Computed values

1. hexagonal BN, Si(B)–Hᵢ center, at the measured lattice, charge +1, spin 1/2, about Cs symmetry, nucleus: B with 3 N at 1.42 to 1.47 Å, 2.65 Å from the atom with the most spin, mean of 2 alike: HSE06 hybrid DFT (remark: this charge is never the stable one; in a test radical the isotropic part was over 25% off the all-electron value) isotropic ¹¹B hyperfine coupling a -1.02 MHz, axial ¹¹B hyperfine coupling b (A∥ = a + 2b) 0.65 MHz